| Compound | Case | Method | Pd partial atomic charge (Hirshfeld) [e] | net Hirshfeld charge of the hydroxide ligand [e] | q_Hirsh(N,N'-dimethylacetamidinate) [e] | Hirshfeld spin density on Pd | sum of Hirshfeld spin populations on O and H of the hydroxo ligand | Hirshfeld spin population on the N,N'-dimethylacetamidinato ligand |
|---|---|---|---|---|---|---|---|---|
| gaseous Pd(OH)(Me-amd)⁺ | doublet, cation of: (N,N'-dimethylacetamidinato)(hydroxo)palladium | ωB97X-D3(BJ) | 0.72 | -0.27 | 0.55 | 0.10 | -0.03 | 0.93 |